{"formula": "second intermediate state on the reaction path for Ta–O bond rupture by H3PO4 in water-solvated TaO(OH)2-OTaO(OH)2 (cluster model for Ta2O5)", "case": "1 further explicit water, etchant at 1 mol/L, a path on which the metal first binds the new group; at this point: with the bond whole and a new group other than water on the metal", "xc": "B3LYP-D4/C-PCM", "tantalum–oxygen separation along the bond to the leaving group [Å]": 2.042}
{"formula": "second transition state for cleavage of the Ta–O bond in the Ta2O5 cluster model TaO(OH)2-OTaO(OH)2 by HF2⁻ in water", "case": "3 further explicit waters, etchant at 1 mol/L, a path on which the metal first binds the new group; at this point: H transfer", "xc": "B3LYP-D4/C-PCM", "tantalum–oxygen separation along the bond to the leaving group [Å]": 2.030, "modulus of the imaginary frequency ωi [1/cm]": 254}
{"formula": "the gas-phase protolysis Ta(CH3O)3(OH)2 + H2O → Ta(CH3O)2(OH)3 + CH3OH", "xc": "ωB97X-D3(BJ)", "new Ta–O bond length in the first product [Å]": 1.95, "Mayer bond order of the first product's new tantalum–oxygen bond": 1.06, "Hirshfeld partial charge on the Ta atom of the first product [e]": 0.87, "interatomic distance R(H-O) of the newly created bond in the second product [Å]": 0.96, "Mayer bond order (MBO) of the newly formed H–O bond in the second product": 0.98}